Relaxed structures from a DFT study of one impact of a neutral 75 eV Ar atom on bare W(110); incident along the normal, on a line that passes 0.87 Å from W at the top and 0.84 Å from W 2.1 Å below the top

They can include metastable forms, forms that only their symmetry keeps from distorting, and reference structures, such as a clean host or a free molecule. Many lattices were held, and may come from another functional. Learned potentials proposed many of the starting structures, and made any amorphous part.

A slab after an impact (130 W atoms), relaxed in r2SCAN with the first 26 atoms held:
130
Lattice="8.5786 -10.7839 0 13.821 4.044 0 0 0 22.9" pbc="T T F"
W 10.008 -10.11 2
W 7.626 -8.762 2
W 12.868 -8.762 2
W 10.485 -7.414 2
W 15.727 -7.414 2
W 8.102 -6.066 2
W 13.345 -6.066 2
W 18.587 -6.066 2
W 5.719 -4.718 2
W 10.962 -4.718 2
W 16.204 -4.718 2
W 3.336 -3.37 2
W 8.579 -3.37 2
W 13.821 -3.37 2
W 19.064 -3.37 2
W 6.196 -2.022 2
W 11.438 -2.022 2
W 16.681 -2.022 2
W 3.813 -0.674 2
W 9.055 -0.674 2
W 14.298 -0.674 2
W 6.672 0.674 2
W 11.915 0.674 2
W 9.532 2.022 2
W 14.774 2.022 2
W 12.391 3.37 2
W 14.298 -8.087 4.145
W 11.912 -6.745 4.147
W 17.16 -6.737 4.149
W 9.532 -5.393 4.149
W 14.772 -5.392 4.147
W 12.391 -4.046 4.143
W 17.636 -4.041 4.148
W 10.009 -2.695 4.144
W 15.25 -2.694 4.15
W 7.632 -1.348 4.149
W 5.24 0.001 4.147
W 10.486 0.002 4.146
W 8.098 1.35 4.148
W 11.438 -9.441 4.156
W 9.053 -8.091 4.152
W 6.671 -6.74 4.151
W 4.289 -5.389 4.151
W 20.017 -5.393 4.15
W 7.148 -4.044 4.152
W 4.766 -2.69 4.152
W 2.381 -1.35 4.155
W 12.864 -1.347 4.154
W 15.726 0.001 4.153
W 13.348 1.351 4.157
W 10.96 2.694 4.151
W 13.821 4.042 4.152
W 10.004 -10.114 6.398
W 7.626 -8.764 6.401
W 12.867 -8.766 6.39
W 10.485 -7.417 6.392
W 15.73 -7.409 6.389
W 8.098 -6.075 6.394
W 13.343 -6.068 6.385
W 18.587 -6.059 6.39
W 5.721 -4.716 6.384
W 10.96 -4.723 6.382
W 16.209 -4.717 6.388
W 3.334 -3.374 6.405
W 8.577 -3.377 6.388
W 13.824 -3.367 6.388
W 19.065 -3.368 6.395
W 6.185 -2.018 6.385
W 11.438 -2.021 6.379
W 16.68 -2.018 6.395
W 3.803 -0.684 6.413
W 9.058 -0.672 6.376
W 14.301 -0.667 6.396
W 6.668 0.676 6.377
W 11.922 0.684 6.406
W 9.537 2.026 6.387
W 14.773 2.022 6.411
W 12.39 3.38 6.4
W 11.435 -9.434 8.638
W 9.052 -8.099 8.629
W 14.304 -8.088 8.629
W 11.918 -6.752 8.624
W 6.669 -6.726 8.643
W 17.162 -6.729 8.636
W 4.294 -5.396 8.621
W 9.537 -5.42 8.631
W 14.775 -5.391 8.628
W 12.377 -4.054 8.625
W 7.177 -4.029 8.595
W 17.626 -4.038 8.643
W 4.775 -2.704 8.638
W 10.013 -2.689 8.627
W 15.219 -2.713 8.587
W 7.627 -1.334 8.623
W 12.865 -1.341 8.631
W 5.236 -0.003 8.641
W 10.489 0.009 8.63
W 8.101 1.351 8.626
W 10.959 2.71 8.632
W 20.003 -5.367 8.651
W 2.38 -1.362 8.676
W 15.711 0.019 8.663
W 13.357 1.361 8.658
W 13.838 4.019 8.658
W 8.577 -3.378 10.734
W 13.798 -3.338 10.734
W 14.237 -0.669 10.741
W 11.878 0.668 10.749
W 12.319 3.367 10.75
W 10.027 -10.063 10.769
W 7.631 -8.79 10.792
W 12.89 -8.742 10.783
W 10.519 -7.448 10.795
W 15.748 -7.415 10.784
W 8.128 -6.124 10.789
W 13.369 -6.068 10.777
W 18.585 -6.06 10.8
W 5.78 -4.703 10.819
W 10.957 -4.741 10.777
W 16.198 -4.717 10.79
W 6.235 -1.976 10.789
W 11.405 -2.034 10.779
W 16.624 -2.02 10.804
W 3.853 -0.666 10.766
W 9.054 -0.672 10.788
W 6.67 0.688 10.798
W 9.489 2.015 10.781
W 3.495 -3.395 10.885
W 19.019 -3.334 10.924
W 4.291 -5.393 12.622
